Calculated properties

* Bi₄Ti₃O₁₂ [C2/m, no. 12], at 12 GPa: GLLB-SC calculated E_gap 3.64 eV; vs experiment: Bi4Ti3O12 (phase not stated) at ambient pressure: band gap = 3.1 eV
* GeS₂, ultrathin sheet, biaxial in-plane strain ε = +0.8%: HSE06 calculated E_gap 2.48 eV
* HfTiN [Pmn2₁, no. 31], uniaxially strained by +1.6% along [010]: rSCAN calculated E_gap 0.00 eV
* 8H-ZnS, +2% (0001) biaxial strain, out-of-plane dimension fixed: PBEsol calculated E_gap 1.89 eV; vs experiment: unstrained ZnS (8H, P63mc): band gap = 3.83 eV
* hexagonal InGaO3 [P63/mmc], -2% biaxial strain in the (0001) plane: PBEsol calculated E_gap 1.67 eV; vs experiment: unstrained InGaO3 (β-Ga2O3 type, C2/m): band gap = 3.3 eV (approximate)
* MoAg [Cmmm], -2.4% biaxial strain in the (100) plane: PBE calculated E_gap 0.00 eV
* TiWO₅ [I4mm, no. 107], at 20 GPa: PBEsol calculated E_gap 1.01 eV
* Cu₃Sn [Pmmn, no. 59]: BLYP calculated E_gap 0.00 eV; vs experiment: Cu3Sn (phase not stated): band gap = 0 eV (a metal, no gap)
* orthorhombic SrZrO₃ [Pnma, no. 62], uniaxially strained by -1% along [010]: PBE0@PBE calculated E_gap 6.41 eV
* YScAlN3 [C2/m], at 6 GPa: SCAN calculated E_gap 0.70 eV
* antifluorite Ca₂Si: PBEsol+SOC calculated E_gap 0.51 eV; vs experiment: Ca2Si (Pnma): band gap = 0.9 eV (298 K)
* Co₃Ni₅Ge₂Si₂ [P3m1, no. 156]: PBE calculated E_gap 0.00 eV
* KGe2Br5 [I4/mcm], on the lattice of KSn2Br5: HSE06@PBE calculated E_gap 3.03 eV
* SiGe [P21/m]: HSE06 calculated E_gap 1.07 eV; vs experiment: Si0.5Ge0.5 (alloy, amorphous): optical gap = 1.43 eV (film, hydrogenated a-Si,Ge:H, about 50 at.% Ge, magnetron sputtered, Tauc plot)
* TiSiO₄ [Cmmm, no. 65]: HSE06 calculated E_gap 2.64 eV
* GaB₃N₂Sb₂ [P3m1, no. 156]: LDA calculated E_gap 0.00 eV